Q: What does r²SCAN+rVV10 shifted to the HSE06 gap give for BaCmCl₅ (C2/c)?
A: The E_onset (direct absorption, α = 1/μm) is 5.58 eV, the theoretical offset of the absorption onset above the band gap is 0.17 eV, the E_onset (direct absorption, α = 10/μm) is 5.99 eV, the absorption coefficient at 589 nm from direct transitions is 0.00 per μm and the theoretical maximum power conversion efficiency of a 0.5 μm thick solar cell from direct absorption is 0.0 %.

Q: What does r²SCAN shifted to the HSE06 gap give for monazite-type NdAsO₄ (remark: 4f levels left out)?
A: The E_onset (direct absorption, α = 1/μm) is 6.60 eV, the theoretical offset of the absorption onset above the band gap is 0.36 eV, the E_onset (direct absorption, α = 10/μm) is 7.12 eV, the absorption coefficient at 589 nm from direct transitions is 0.00 per μm and the theoretical maximum power conversion efficiency of a 0.5 μm thick solar cell from direct absorption is 0.0 %.